Simulation summary

compound; symmetry; system; functional; remark; conduction-band effective mass [mₑ]
C3H6O; No. 14; 6 GPa; DFT-LDA; doubtful; 2.34
Fe2P2O7; P21/c; -; PBEsol+U; -; 6.05
AgF2H; No. 166; -; GGA-PBEsol; -; 0.55
SrHfS3 (strontium hafnium sulfide); No. 140; -; MS0; -; 0.38
Mo3WO12; Cm; +2% biaxial strain in the (001) plane; DFT-LDA; doubtful; 1.14
C7H5P; Pc; -; DFT-LDA; -; 2.44
Ga4CO4; No. 36; -; TPSS; -; 0.26
thortveitite-type In2Ge2O7; C2/m; -; mBJ; -; 0.35
ordered Cs0.25K0.25Na0.5MgBi; No. 107; -; HSE; -; 0.08
Sn2BiScSe2S3; Cm; +3.6% biaxial strain in the (001) plane; GGA-PBEsol; -; 0.24
LaLuGeN2O2; No. 156; -; GGA-PBEsol; -; 0.48
Ca3In4O9 (calcium indium oxide); No. 155; -; GGA-PBEsol; -; 0.31